Calculated properties

| crystal | symmetry | theory | result |
|---|---|---|---|
| Hg3TeS2 | Cc | r²SCAN+rVV10 | shear modulus 13 GPa; Young's modulus 36 GPa |
| tetragonal Nb2TaB2(210) | P4/mbm | DFT-r2SCAN | work function 4.45 eV |